When In3Tl2NaCl6 [C2/m, No. 12] is calculated with r2SCAN+rVV10 shifted to the HSE06 gap, the refractive index n (λ → ∞) is 2.27, the electronic contribution to the dielectric constant is 5.15, the real refractive index (589 nm) is 2.53, the long-wavelength Δn is 0.234, the double refraction for 589 nm light is 0.520 and the absorption threshold for vertical transitions at α = 1 μm⁻¹ is 2.34 eV.
When Sc2AlCrS6 [R3] is calculated with r2SCAN shifted to the HSE06 gap, the refractive index n (λ → ∞) is 2.72, the electronic contribution to the dielectric constant is 7.41, the real refractive index (589 nm) is 3.00, the long-wavelength Δn is 0.029, the double refraction for 589 nm light is 0.054 and the absorption threshold for vertical transitions at α = 1 μm⁻¹ is 2.52 eV.
We ran r2SCAN+rVV10 shifted to the HSE06 gap on NaI·H2O [Pmma, No. 51] and found that its refractive index n (λ → ∞) is 1.71, its electronic contribution to the dielectric constant is 2.94, its real refractive index (589 nm) is 1.75, its long-wavelength Δn is 0.059, its double refraction for 589 nm light is 0.064 and its Abbe number (ν_d) is 29.
We ran r2SCAN+U shifted to the HSE06 gap on NiSb2O4 [P42/mbc] and found that its refractive index n (λ → ∞) is 2.14, its electronic contribution to the dielectric constant is 4.57, its real refractive index (589 nm) is 2.22, its long-wavelength Δn is 0.038, its double refraction for 589 nm light is 0.049 and its Abbe number (ν_d) is 18.
We ran r2SCAN+rVV10 shifted to the HSE06 gap on C18H14OS2 [P-1, No. 2] and found that its refractive index n (λ → ∞) is 1.93, its electronic contribution to the dielectric constant is 3.72, its real refractive index (589 nm) is 2.04, its long-wavelength Δn is 0.413, its double refraction for 589 nm light is 0.565 and its Abbe number (ν_d) is 9.3.
We ran r2SCAN shifted to the HSE06 gap on CuNd3SiS7 [P63, No. 173] and found that its refractive index n (λ → ∞) is 2.55, its electronic contribution to the dielectric constant is 6.49, its real refractive index (589 nm) is 2.70, its long-wavelength Δn is 0.086, its double refraction for 589 nm light is 0.117 and its absorption threshold for vertical transitions at α = 1 μm⁻¹ is 2.94 eV.
We ran r2SCAN+rVV10 shifted to the HSE06 gap on ordered Cs0.75K0.25Cl [Cmmm, No. 65] and found that its refractive index n (λ → ∞) is 1.57, its electronic contribution to the dielectric constant is 2.47, its real refractive index (589 nm) is 1.59, its long-wavelength Δn is 0.001, its double refraction for 589 nm light is 0.001 and its Abbe number (ν_d) is 49.
When Pb2O3 (lead sesquioxide) [R-3, No. 148] is calculated with r2SCAN shifted to the HSE06 gap, the refractive index n (λ → ∞) is 2.27, the electronic contribution to the dielectric constant is 5.14, the real refractive index (589 nm) is 2.43, the long-wavelength Δn is 0.083, the double refraction for 589 nm light is 0.064 and the Abbe number (ν_d) is 8.7.
When Cr5O12 [Pbcn, No. 60] is calculated with r2SCAN+U shifted to the HSE06 gap, the refractive index n (λ → ∞) is 2.35, the electronic contribution to the dielectric constant is 5.54, the real refractive index (589 nm) is 2.51, the long-wavelength Δn is 0.058, the double refraction for 589 nm light is 0.079 and the Abbe number (ν_d) is 10.
When CeCd3As3 [Cmcm] is calculated with r2SCAN+rVV10 shifted to the HSE06 gap, the refractive index n (λ → ∞) is 3.53, the electronic contribution to the dielectric constant is 12.4, the real refractive index (589 nm) is 4.43, the long-wavelength Δn is 0.232, the double refraction for 589 nm light is 0.071 and the absorption threshold for vertical transitions at α = 1 μm⁻¹ is 1.18 eV.
When VSbSe3 [Pnma, No. 62] is calculated with r2SCAN+rVV10 shifted to the HSE06 gap, the refractive index n (λ → ∞) is 3.63, the electronic contribution to the dielectric constant is 13.2, the real refractive index (589 nm) is 3.95, the long-wavelength Δn is 0.230, the double refraction for 589 nm light is 0.367 and the absorption threshold for vertical transitions at α = 1 μm⁻¹ is 1.01 eV.
We ran r2SCAN+U shifted to the HSE06 gap on Mo4UNa4O16 [I41/a, No. 88] and found that its refractive index n (λ → ∞) is 1.90, its electronic contribution to the dielectric constant is 3.59, its real refractive index (589 nm) is 1.94, its long-wavelength Δn is 0.012, its double refraction for 589 nm light is 0.012 and its Abbe number (ν_d) is 27.
We ran r2SCAN+rVV10 shifted to the HSE06 gap on ZrRb2As2 [Ibam, No. 72] and found that its refractive index n (λ → ∞) is 2.56, its electronic contribution to the dielectric constant is 6.57, its real refractive index (589 nm) is 2.39, its long-wavelength Δn is 0.761, its double refraction for 589 nm light is 0.778 and its absorption threshold for vertical transitions at α = 1 μm⁻¹ is 1.34 eV.
When C15H10Cl3NO2 [P-1, No. 2] is calculated with r2SCAN+rVV10 shifted to the HSE06 gap, the refractive index n (λ → ∞) is 1.84, the electronic contribution to the dielectric constant is 3.39, the real refractive index (589 nm) is 1.91, the long-wavelength Δn is 0.304, the double refraction for 589 nm light is 0.366 and the Abbe number (ν_d) is 16.
When AmKFr2Cl6 [Fm-3m, No. 225] is calculated with r2SCAN+rVV10 shifted to the HSE06 gap, the refractive index n (λ → ∞) is 1.61, the electronic contribution to the dielectric constant is 2.59, the real refractive index (589 nm) is 1.63, the Abbe number (ν_d) is 47, the absorption threshold for vertical transitions at α = 1 μm⁻¹ is 3.20 eV and the calculated energy difference ΔE (absorption onset minus band gap) is 0.10 eV.
When LiUBr5 [C2/c] is calculated with r2SCAN+U shifted to the HSE06 gap, the refractive index n (λ → ∞) is 1.78, the electronic contribution to the dielectric constant is 3.16, the real refractive index (589 nm) is 1.82, the long-wavelength Δn is 0.045, the double refraction for 589 nm light is 0.053 and the Abbe number (ν_d) is 22.
When ScNaB14 [Imma, No. 74] is calculated with r2SCAN shifted to the HSE06 gap, the refractive index n (λ → ∞) is 3.03, the electronic contribution to the dielectric constant is 9.19, the real refractive index (589 nm) is 3.47, the long-wavelength Δn is 0.235, the double refraction for 589 nm light is 0.717 and the absorption threshold for vertical transitions at α = 1 μm⁻¹ is 2.16 eV.
When TiInCuS3 [P21/m, No. 11] is calculated with r2SCAN shifted to the HSE06 gap, the refractive index n (λ → ∞) is 3.69, the electronic contribution to the dielectric constant is 13.6, the real refractive index (589 nm) is 3.95, the long-wavelength Δn is 0.079, the double refraction for 589 nm light is 0.182 and the absorption threshold for vertical transitions at α = 1 μm⁻¹ is 0.65 eV.
We ran r2SCAN shifted to the HSE06 gap on AmFr2O2F4 [C2/m, No. 12] and found that its refractive index n (λ → ∞) is 1.66, its electronic contribution to the dielectric constant is 2.75, its real refractive index (589 nm) is 1.68, its long-wavelength Δn is 0.217, its double refraction for 589 nm light is 0.231 and its Abbe number (ν_d) is 47.
We ran r2SCAN+U+rVV10 shifted to the HSE06 gap on TiCaKBr6 [C2/c, No. 15] and found that its refractive index n (λ → ∞) is 1.80, its electronic contribution to the dielectric constant is 3.23, its real refractive index (589 nm) is 1.85, its long-wavelength Δn is 0.032, its double refraction for 589 nm light is 0.039 and its absorption threshold for vertical transitions at α = 1 μm⁻¹ is 2.80 eV.
We ran r2SCAN shifted to the HSE06 gap on RbLi6(BO3)2F [Pnma] and found that its refractive index n (λ → ∞) is 1.53, its electronic contribution to the dielectric constant is 2.33, its real refractive index (589 nm) is 1.54, its long-wavelength Δn is 0.040, its double refraction for 589 nm light is 0.042 and its Abbe number (ν_d) is 72.
When Bi2CdO2Se2 [P42/nmc] is calculated with r2SCAN shifted to the HSE06 gap + spin-orbit coupling, the refractive index n (λ → ∞) is 3.08, the electronic contribution to the dielectric constant is 9.48, the real refractive index (589 nm) is 3.75, the long-wavelength Δn is 0.239, the double refraction for 589 nm light is 0.508 and the absorption threshold for vertical transitions at α = 1 μm⁻¹ is 1.77 eV.
We ran r2SCAN+U shifted to the HSE06 gap on VCoAsO6 [P-31c, No. 163] and found that its refractive index n (λ → ∞) is 2.50, its electronic contribution to the dielectric constant is 6.25, its real refractive index (589 nm) is 2.86, its long-wavelength Δn is 0.200, its double refraction for 589 nm light is 0.271 and its absorption threshold for vertical transitions at α = 1 μm⁻¹ is 2.34 eV.
We ran r2SCAN shifted to the HSE06 gap + spin-orbit coupling on Bi2AgK2Cs3 [R-3m, No. 166] and found that its refractive index n (λ → ∞) is 2.81, its electronic contribution to the dielectric constant is 7.90, its real refractive index (589 nm) is 3.38, its long-wavelength Δn is 0.440, its double refraction for 589 nm light is 0.674 and its absorption threshold for vertical transitions at α = 1 μm⁻¹ is 1.18 eV.
We ran r2SCAN+rVV10 shifted to the HSE06 gap on Cs2Sc2PaS6 [C2/m] and found that its refractive index n (λ → ∞) is 2.21, its electronic contribution to the dielectric constant is 4.91, its real refractive index (589 nm) is 2.10, its long-wavelength Δn is 0.212, its double refraction for 589 nm light is 0.062 and its absorption threshold for vertical transitions at α = 1 μm⁻¹ is 1.65 eV.
When AgF3 (silver trifluoride) [P6122, No. 178] is calculated with r2SCAN shifted to the HSE06 gap, the refractive index n (λ → ∞) is 2.26, the electronic contribution to the dielectric constant is 5.09, the real refractive index (589 nm) is 2.84, the long-wavelength Δn is 0.347, the double refraction for 589 nm light is 0.713 and the absorption threshold for vertical transitions at α = 1 μm⁻¹ is 2.29 eV.
We ran r2SCAN+U shifted to the HSE06 gap on RbFeTeO6 [P312] and found that its refractive index n (λ → ∞) is 2.14, its electronic contribution to the dielectric constant is 4.60, its real refractive index (589 nm) is 2.38, its long-wavelength Δn is 0.268, its double refraction for 589 nm light is 0.414 and its absorption threshold for vertical transitions at α = 1 μm⁻¹ is 2.74 eV.
We ran r2SCAN shifted to the HSE06 gap + spin-orbit coupling on TlPbSeI [R3m] and found that its refractive index n (λ → ∞) is 3.16, its electronic contribution to the dielectric constant is 10.0, its real refractive index (589 nm) is 3.82, its long-wavelength Δn is 0.150, its double refraction for 589 nm light is 0.144 and its absorption threshold for vertical transitions at α = 1 μm⁻¹ is 1.26 eV.
When KBaI3 [Cmcm] is calculated with r2SCAN+rVV10 shifted to the HSE06 gap, the refractive index n (λ → ∞) is 1.83, the electronic contribution to the dielectric constant is 3.35, the real refractive index (589 nm) is 1.88, the long-wavelength Δn is 0.011, the double refraction for 589 nm light is 0.013 and the Abbe number (ν_d) is 25.
We ran r2SCAN shifted to the HSE06 gap on Hf2ON2 [P1, No. 1] and found that its refractive index n (λ → ∞) is 2.47, its electronic contribution to the dielectric constant is 6.12, its real refractive index (589 nm) is 2.57, its long-wavelength Δn is 0.030, its double refraction for 589 nm light is 0.036 and its Abbe number (ν_d) is 21.
When FeCoBr6 [C2/m, No. 12] is calculated with r2SCAN+U+rVV10 shifted to the HSE06 gap, the refractive index n (λ → ∞) is 2.90, the electronic contribution to the dielectric constant is 8.42, the real refractive index (589 nm) is 2.57, the long-wavelength Δn is 0.529, the double refraction for 589 nm light is 0.506 and the absorption threshold for vertical transitions at α = 1 μm⁻¹ is 0.51 eV.
We ran r2SCAN+rVV10 shifted to the HSE06 gap on ordered AlSb0.5P0.5 [I-42d, No. 122] and found that its refractive index n (λ → ∞) is 2.98, its electronic contribution to the dielectric constant is 8.85, its real refractive index (589 nm) is 3.30, its long-wavelength Δn is 0.016, its double refraction for 589 nm light is 0.022 and its absorption threshold for vertical transitions at α = 1 μm⁻¹ is 2.83 eV.